First-principles data

Compound; Symmetry; System; Theory; Remark; Result
Cd0.875Ti0.125S; P6_3mc; randomly substituted solid solution; r²SCAN+rVV10; -; formation energy -0.81 eV per atom
silicon(IV) oxide; Cc; B_Si, site 4a at 0 0.13 0; r²SCAN with HSE06 band edges; further charges may be stable; emission width at 300 K (electron capture at charge 0) 0.96 eV
BaCa2MgSi2O8; P-3; La_Ca; r²SCAN with HSE06 band edges; further charges may be stable; "unpaired electrons (charge +1) 0.00; unpaired electrons (charge 0) 1"
ordered Ga0.5Al0.5Sb; R3m; H_i, in the growth that favours it most; r²SCAN+rVV10 with HSE06 band edges; -; "formation energy with Fermi level at valence band top (charge +1) 1.53 eV; formation energy with Fermi level at valence band top (charge -1) 2.34 eV"
hafnium triselenide(130); Cmcm; top layer Se, then Se and HfSe; r²SCAN+rVV10; -; tensile surface stress averaged over directions 0.3 N/m
Mg2NbN3; C2/c; V_N, site 8f at 0.16 0.43 0.07; r²SCAN with HSE06 band edges; further charges may be stable; "unpaired electrons (charge +3) 0.00; unpaired electrons (charge +2) 1; unpaired electrons (charge +1) 0.00"
Hf7ZrO16; P-1; Hf vacancy, site 2i at 0.33 0.09 0.97, in the growth that favours it most; r²SCAN with HSE06 band edges; -; "formation energy with Fermi level at valence band top (charge +2) 5.50 eV; formation energy with Fermi level at valence band top (charge 0) 6.48 eV; formation energy with Fermi level at valence band top (charge -1) 8.30 eV; formation energy with Fermi level at valence band top (charge -2) 10.42 eV; formation energy with Fermi level at valence band top (charge -3) 11.85 eV; formation energy with Fermi level at valence band top (charge -4) 13.85 eV"
B-ditantalum pentoxide; C2/c; As_i, in the growth that favours it most; r²SCAN with HSE06 band edges; further charges may be stable; formation energy with Fermi level in mid gap 0.62 eV
Sr2SnO4; Cmce; Sr vacancy; r²SCAN with HSE06 band edges; -; "transition level above valence band (-1/-2) 1.60 eV; transition level below conduction band (-1/-2) 3.00 eV"
CaAg2(101); Imma; top layer 2 Ag, then Ca; DFT-r2SCAN; -; tensile surface stress averaged over directions 0.8 N/m
ScAl3N4; Cm; C on N's site, site 2a at 0.3 0 0.29; r²SCAN with HSE06 band edges; -; "unpaired electrons (charge +3) 0.00; unpaired electrons (charge +1) 0.00; unpaired electrons (charge 0) 1; unpaired electrons (charge -1) 0.00"
Y2Fe2Si2C(100); C2/m; top layer Si, then Fe; DFT-r2SCAN; -; work function 4.54 eV